{"formula": "Zn3PdSr4", "sg": "Pmm2, #25", "case": "neutral Sr vacancy (V_Sr) (next to 4 Pd, 6 Sr and 3 Zn), 32-atom supercell", "xc": "r2SCAN", "average nearest-neighbor outward relaxation at the defect site [Å]": -0.070, "maximum displacement of a host atom from its unrelaxed position [Å]": 0.345}
{"formula": "Y2SiMoO8", "sg": "C2, #5", "case": "neutral Y vacancy (V_Y) (site 2 of 2), 24-atom supercell", "xc": "r2SCAN", "average nearest-neighbor outward relaxation at the defect site [Å]": 0.091, "maximum displacement of a host atom from its unrelaxed position [Å]": 0.279}
{"formula": "GaIn2Te3", "sg": "P-3m1, #164", "case": "neutral In vacancy (V_In), 24-atom supercell", "xc": "r2SCAN", "average nearest-neighbor outward relaxation at the defect site [Å]": 0.064, "maximum displacement of a host atom from its unrelaxed position [Å]": 0.166}
{"formula": "BaMg2AgGa", "sg": "I4mm", "case": "neutral Ag-on-Ga antisite, 25-atom cell", "xc": "r2SCAN", "average nearest-neighbor outward relaxation at the defect site [Å]": 0.083, "maximum displacement of a host atom from its unrelaxed position [Å]": 0.097}